DFT results

We ran MACE-MPA-0 (machine-learned potential) on Na4SiCO6 [C2] and found that its E_f is -2.0 eV atom⁻¹.
When TaReS3Te [P3m1] is calculated with rev-vdW-DF2, the electronic DOS in a window of about ±0.2 eV centered on the Fermi energy is 0.704 states/eV per atom.